Computed values

According to RPBE, W3Ta4Ti(112) (space group #47) (slab: large) has an E_ads(O) from RPBE of -2.412 eV.
According to r²SCAN, CuCa2O3(001) (space group #71) has a surface energy σ of 0.92 J/m².